Calculations on tungsten on the nickel site (W_{Ni}) in intermetallic FePt2Ni (P4/mmm, #123) (1 in 8) with DFT-PBEsol yield a density of electronic states g(E) within roughly 0.4 eV on either side of the Fermi level of 0.965 states/eV per atom, a spin polarisation near the Fermi level of -52.31 %, a net spin magnetic moment per cell of 34.07 μ_B and a largest local spin magnetic moment μ_spin of 3.147 μ_B. Calculations on the neutral platinum vacancy (V_{Pt}) in intermetallic MgPtPdAg (Pmmm, #47) (32-atom cell) with DFT (LDA) yield a density of electronic states g(E) within roughly 0.4 eV on either side of the Fermi level of 0.398 states/eV per atom. With DFT-HSE06, we obtain for hexagonal ditantalum nitride (P-31m, #162) a density of electronic states g(E) within roughly 0.4 eV on either side of the Fermi level of 0.270 states/eV per atom. With DFT (LDA), we obtain for D024 TiPd3 (P63/mmc, #194) a density of electronic states g(E) within roughly 0.4 eV on either side of the Fermi level of 0.524 states/eV per atom. Calculations on a neutral Y-on-Pd antisite in YPd2Al (P63/mmc) (32-atom cell) with AM05 yield a density of electronic states g(E) within roughly 0.4 eV on either side of the Fermi level of 0.565 states/eV per atom. With HISS, we obtain for a neutral Ca interstitial in Ca2AgGa3Al4 (P-4m2) (30-atom cell) a density of electronic states g(E) within roughly 0.4 eV on either side of the Fermi level of 0.212 states/eV per atom. Calculations on a neutral copper interstitial defect (Cu_{i}) in MoVS3Se (Pmm2, #25) (24-atom cell) with r2SCAN+D3(BJ) yield a density of electronic states g(E) within roughly 0.4 eV on either side of the Fermi level of 0.413 states/eV per atom. With DFT-HSE06, we obtain for rutile-type ruthenium dioxide a density of electronic states g(E) within roughly 0.4 eV on either side of the Fermi level of 0.225 states/eV per atom. Calculations on cadmium on the magnesium site (Cd_{Mg}) in magnesium platinum boride Mg2Pt6B (Fm-3m, #225) (1 in 8) with HISS yield a density of electronic states g(E) within roughly 0.4 eV on either side of the Fermi level of 0.343 states/eV per atom. With DFT-HSE06, we obtain for intermetallic Pd2AuZn3 (P4/mmm, #123) a density of electronic states g(E) within roughly 0.4 eV on either side of the Fermi level of 0.253 states/eV per atom. Calculations on the zirconium titanium vanadium telluride Zr2TiVTe8 (C2/m, #12) with MN15-L yield a density of electronic states g(E) within roughly 0.4 eV on either side of the Fermi level of 0.430 states/eV per atom, a spin polarisation near the Fermi level of 40.41 % and a largest local spin magnetic moment μ_spin of 2.168 μ_B. Calculations on neutral antisite hafnium on the cobalt sublattice (Hf_{Co}) (9-fold site) in intermetallic HfCoAl (P31m, #157) (27-atom cell) with HSE03 yield a density of electronic states g(E) within roughly 0.4 eV on either side of the Fermi level of 0.490 states/eV per atom.